With r2SCAN meta-GGA, we obtain for Zr3Ge4 (zirconium germanide) [Cmcm, No. 63] a ρ of 7.121 g cm⁻³, a mean nearest-neighbor separation of 2.704 angstrom, a lattice parameter a of 3.774 angstrom, a lattice parameter b of 10.06 angstrom, a unit cell dimension c of 13.87 angstrom and a mean first-shell distance ⟨R⟩ for the Zr site of 2.843 angstrom.
Calculations on Pb2Cd2HgSe5 (lead cadmium mercury selenide) [Cm, No. 8] with HSE06 hybrid DFT yield a ρ of 6.278 g cm⁻³, a mean nearest-neighbor separation of 2.691 angstrom, a lattice parameter a of 14.29 angstrom, a lattice parameter b of 4.397 angstrom, a unit cell dimension c of 12.12 angstrom and a β (conventional cell) of 120.9 deg.
With r2SCAN meta-GGA, we obtain for PuRh3 intermetallic [Pm-3m, No. 221] (under biaxial strain of +2% in the (110) plane) a ρ of 14.36 g cm⁻³, a mean nearest-neighbor separation of 2.757 angstrom, a minimum distance from Pu to its nearest neighbors of 2.757 angstrom, a distance from plutonium to the furthest atom in its first coordination sphere of 2.863 angstrom and a (110) out-of-plane strain of -1.765 %.
Calculations on Sn3Pb3STe5 [Cm] with DFT (PBEsol) yield a ρ of 7.415 g cm⁻³, a mean nearest-neighbor separation of 3.032 angstrom, a lattice parameter a of 23.00 angstrom, a lattice parameter b of 4.434 angstrom, a unit cell dimension c of 7.679 angstrom and a β (conventional cell) of 109.5 deg.